DFT results

WNiB (Pnma)
functional: DFT-r2SCAN
G-modulus: 176.6 GPa
E: 451 GPa